Computed values

| Formula | Space group | System | Theory | Remark | Defect formation energy [eV] |
|---|---|---|---|---|---|
| monoclinic RbKAuSb | P2₁/m | neutral V_{Rb} center, pure-element reservoirs, 32-atom supercell | r2SCAN+D4 | - | 1.58 |
| trigonal NbW₂MoTe₈ | P3m1 | neutral Nb_{Te} center (site 4 of 8), pure-element reservoirs, 36-atom supercell | DFT-r2SCAN | doubtful: it includes the strain energy of another functional's geometry | 2.90 |
| hexagonal Ta₂RuFe₃ | P6₃/mmc | neutral Ru_{Fe} center, pure-element reservoirs, 36-atom supercell | DFT-HSE06 | doubtful: it includes the strain energy of another functional's geometry | -0.24 |
| tetragonal TiMo₇ | P4/mmm | neutral V_{Ti} center, Mo-rich environment, 32 atoms per supercell | r2SCAN+SOC | doubtful: it includes the strain energy of another functional's geometry | 3.55 |
| cubic Na₁₆Ba₆N | Im-3m | neutral V_{Ba} center, pure-element reservoirs, 46-atom supercell | DFT-HSE06 | doubtful: it includes the strain energy of another functional's geometry | 0.54 |
| Zr4CoCu3 | Pmm2 | neutral Zr vacancy (next to 7 Cu), 32-atom cell, from the pure elements | rMS-RPBEl | doubtful: it includes the strain energy of another functional's geometry | 2.79 |
| tetragonal FePtNi₂ | I4/mmm | neutral V_{Pt} center, pure-element reservoirs, 32-atom supercell | SevenNet-l3i5 (machine-learned potential) | - | 1.93 |
| rhombohedral Pd₃Se₂ | R32 | neutral Seᵢ center, Pd-rich environment, 45 atoms per supercell | DFT-r2SCAN | - | 2.75 |
| cubic HfZrNi₄ | F-43m | neutral Hf_{Zr} center, pure-element reservoirs, 24-atom supercell | optB86b-vdW | doubtful: it includes the strain energy of another functional's geometry | -0.20 |
| tetragonal Rb₂MoBr₅I | I4mm | neutral V_{Mo} center, pure-element reservoirs, 36-atom supercell | AM05 | doubtful: it includes the strain energy of another functional's geometry | 2.29 |
| LiH2N | - | neutral H vacancy in a sheet, 48-atom cell, from the pure elements | DFT (LDA) | doubtful: it includes the strain energy of another functional's geometry | 2.91 |
| tetragonal LaCuOTe | P4/nmm | neutral V_{La} center, pure-element reservoirs, 32-atom supercell | r2SCAN+D3(BJ) | - | 7.93 |